Calculated properties

Compound; Space group; Case; Functional; Result
Ti3Ta3Al2C4; P-3m1; -; GGA-PBEsol; B0 198 GPa
Sc2Ti2O7; C2/m; biaxial ε∥ = -0.75%, (010) plane; r²SCAN; calculated lowest direct bandgap 4.254 eV